Computed values

When triclinic PZn (space group P-1) is calculated with mBEEF (remark: doubtful: it includes the strain energy of another functional's geometry), the E_form is -0.1 eV atom⁻¹.